Calculated properties

Compound; Space group; Functional; Formation energy [eV per atom]
Cs3Ac3PuO8; R-3m; r²SCAN+U; -2.94
Ni2Pt; Fmm2, no. 42; r2SCAN; -0.07
Ra4LuMn3O12; R-3m, no. 166; r²SCAN+U; -2.65
ordered Rb0.2K0.8At; Immm, no. 71; r²SCAN+rVV10; -1.49
BaSrAuIn; Amm2, no. 38; r2SCAN; -0.60
PbY2CoO6; P21/c, no. 14; r²SCAN+U; -2.53
C12H8AgAsF6N4S; P-1; r²SCAN+rVV10; -0.48
Bi2NpMoO8; Cmmm, no. 65; r2SCAN; -2.05
Sn4SiTe6; Cc, no. 9; r²SCAN+rVV10; -0.12
Na2TlPuBr8; P2/m, no. 10; r²SCAN+rVV10; -1.39
LiTi3Cl8; Cm, no. 8; r²SCAN+U+rVV10; -1.92
C6H4ClNO3; P21/c; r²SCAN+rVV10; -0.48
Ti2Ni2Al; P42/mnm, no. 136; r2SCAN; -0.53
Ba2CrO5; C2/m, no. 12; r2SCAN; -2.62
Tl6Ge2O7; P-3, no. 147; r2SCAN; -1.23
Ba2Bi2O5; P4/mmm, no. 123; r2SCAN; -2.00